Formula  Case  Functional  Remark  Initial-state In 1s binding-energy shift (relative to its element's mean in the defect-free film) [eV]  Initial-state In 1s binding-energy shift (relative to the same atom without the defect) [eV]
amorphous mixed oxide of indium, gallium and zinc in the atomic proportions 1:1:2  In atom (bonded to 6 O; 3.78 Å from the defect) at an O vacancy holding one H (charge -1; as H on metal; the missing O was bonded to 1 In, 1 Ga and 2 Zn; nearest metals In at 2.0 Å, Zn at 2.0 Å, Zn at 2.1 Å, Ga at 2.2 Å and Zn at 3.4 Å)  DFT-r2SCAN  not checked against measurements; a learned potential made the glass; metals trap two of the electrons, and in HSE06 such forms are almost never as stable as charge +1; without the cell's charged background, about 0.2 eV higher per unit of positive charge; with the core hole its sign may differ  -0.47  -0.32
amorphous mixed oxide of indium, gallium and zinc in the atomic proportions 2:1:1  In atom (bonded to 5 O; 2.85 Å from the defect) at interstitial H (charge +1; as a hydroxyl; nearest metals Ga at 2.3 Å, In at 2.6 Å, In at 2.8 Å, Ga at 3.1 Å and In at 3.2 Å)  DFT-r2SCAN  not checked against measurements; a learned potential made the glass; includes a lasting rearrangement of the glass; without the cell's charged background, about 0.2 eV higher per unit of positive charge; with the core hole its sign may differ  -0.17  0.04